DFT results

VReSb4 (space group Cm) by r2SCAN → formation energy from the elements 0.1 eV atom⁻¹
Ni3AgAu2In6 intermetallic (space group R-3) by vdW-DF3-opt1 → calculated energy band gap 0.0 eV
D03 Cu3Al, +2% (111) biaxial strain, out-of-plane dimension fixed by PET-OMat-S (machine-learned potential) → strain energy per atom 9.695 meV per atom, average in-plane stress (σxx + σyy)/2 (tensile > 0) 5.947 GPa
RbGaC2O6 (space group R-3) by mBEEF → calculated energy band gap 4.4 eV
Ni2AgSn intermetallic (space group P63/mmc), same cell size and shape as Ni2InSn by r2SCAN → mean distance to the closest neighbouring atom 2.600 Å, mean distance d_avg of the 8 nearest atoms from the Ag site 2.779 Å
Ag5In intermetallic (space group P-6m2) by PBEsol → resistivity ρ at 300 K 4 μΩ cm
Pd3Ir3GeSi2 (space group P-6) by BEEF-vdW → cell volume per atom 15 Å^3/atom
NbMoVCrC2 (space group P4mm) by vdW-DF3-opt1 → cell volume per atom 11 Å^3/atom
ordered Zn0.4Cd0.6S0.2Se0.8 (space group Imm2), +1.5% (001) biaxial strain, out-of-plane dimension fixed by HSE06 → mean distance to the closest neighbouring atom 2.524 Å, min. Zn–1NN distance 2.492 Å, maximum first-shell bond length around zinc 2.533 Å
SrCdOTe (space group P63mc) by AM05 → cell volume per atom 26 Å^3/atom
NbMoSe3Te (space group P3m1), (0001)-plane biaxial strain: -1% by HSE06+D3(BJ) → cell volume per atom 20 Å^3/atom
LaW2Si2C (space group P4/mmm) by r2SCAN → cell volume per atom 16 Å^3/atom